Task: estimate the r²SCAN result for Al1 Pd5 Pt6 (Cmmm, orthorhombic).
Answer: nearest neighbours (Pd–Pt) 2.70 Å, nearest neighbours (Pt–Al) 2.71 Å and nearest neighbours (Pd–Pd) 2.75 Å